Simulation summary

Ba2SrNBi (space group P4/mmm) by hybrid DFT (HSE06) → calculated HOMO-LUMO gap 0.257 eV
MgV₂P₂O₁₀ (space group C2/m, no. 12) by HSEsol → calculated HOMO-LUMO gap 3.551 eV, maximum spin magnetic moment on a single atom 0.773 μB
chalcopyrite CdSnAs2 (space group I-42d), Te substituting for Cd, 1 in 8 by TPSS → calculated HOMO-LUMO gap 0.000 eV
Pb3Sn2S3Te2 (space group Cm), neutral S vacancy (site 2 of 3), 30-atom cell by hybrid DFT (HSE06) → calculated HOMO-LUMO gap 0.000 eV
Ag₂HgGeSSe₃ (space group Cm, no. 8), substitutional Ga impurity at the Ge site, 1 in 4 by optB88-vdW → calculated HOMO-LUMO gap 0.000 eV
CdHgSSe (space group P3m1, no. 156), neutral Hg monovacancy (next to 3 S and 1 Se), 36-atom cell by PBEsol+D3(BJ) → calculated HOMO-LUMO gap 0.000 eV
In₂AlPSb₂ (space group P3m1, no. 156), neutral Sb monovacancy (site 1 of 4), 48-atom cell by hybrid DFT (HSE06) → calculated HOMO-LUMO gap 0.000 eV, M_tot per cell 0.997 μB, maximum spin magnetic moment on a single atom 0.063 μB
ZrVO₄ (space group P2/c, no. 13), neutral H interstitial, 24-atom cell by PBE0 → calculated HOMO-LUMO gap 2.523 eV, M_tot per cell 5 μB, maximum spin magnetic moment on a single atom 1.553 μB
Ga7AlTe3Se5 (space group P3m1) by rVV10 → calculated HOMO-LUMO gap 0.075 eV
SrIr₂P₂ (space group P3₂, no. 145), substitutional Ni impurity at the Ir site (site 2 of 2), 1 in 18 by DFT (r2SCAN) → calculated HOMO-LUMO gap 0.000 eV
Sn4GeS4Se (space group Cm), Sb substituting for Sn (site 1 of 4), 1 in 12 by hybrid DFT (HSE06) → calculated HOMO-LUMO gap 0.000 eV
SnGe₅Te₆ (space group Pm, no. 6), neutral Te monovacancy (site 1 of 4), 24-atom cell by DFT (LDA) → calculated HOMO-LUMO gap 0.000 eV